Calculated properties

r²SCAN+rVV10 gives perovskite BaZrS3 a ΔHf of -2.2 eV per atom.
hybrid DFT (HSE06) gives the lanthanum lutetium titanium oxide LaLuTiO5 in Pnma, no. 62 a ΔHf of -3.5 eV per atom.